Simulation summary

formula & theory & remark & result \\
\hline
tetragonal Ta2Ni(101)/rhombohedral magnesium cyanamide (01-12) & r²SCAN+rVV10 & - & minimum interfacial distance 1.94 Å; potential step due to the interface dipole 1.56 eV \\
trigonal CaCd2Sb2(0001)/cubic germanium(111) & r²SCAN+rVV10 & - & work of separation 1.20 J/m2; minimum interfacial distance 2.65 Å; potential step due to the interface dipole -0.832 eV \\
ZnS0.9375Te0.0625/AlP on ZnS(110) & HSE06 + spin-orbit coupling & this method failed a lab check: barrier for electrons & ΔE_c (second layer relative to the first layer) -0.540 eV \\
B1 holmium arsenide (100)/B1 magnesium oxide (100), fit 2 & r²SCAN+rVV10 & this method failed a lab check: work of separation & work of separation 0.536 J/m2 \\
tetragonal tin(100)/trigonal Zr5Te6(10-11) & r²SCAN+rVV10 & - & work of separation 0.874 J/m2; minimum interfacial distance 2.95 Å; work function difference (film minus the substrate) -0.0323 eV \\
Ti3Be on amorphous Al2O3 & r2SCAN & a learned potential made the glass & Φ_m,vac (separated metal slab) 3.57 eV; work of adhesion W_ad for rigid separation 3.98 J/m2 \\
monoclinic arsenic telluride (001)/orthorhombic CaNb2O4(010) interface & r²SCAN+rVV10 with HSE06 band edges & - & ΔE_v (film relative to the substrate) -0.322 eV; ΔE_c (film relative to the substrate) -1.75 eV \\
trigonal MgBe2N2(0001)/cubic indium antimonide (111)A & r²SCAN+rVV10 & - & work of separation 0.483 J/m2; minimum interfacial distance 2.72 Å; potential step due to the interface dipole -0.545 eV \\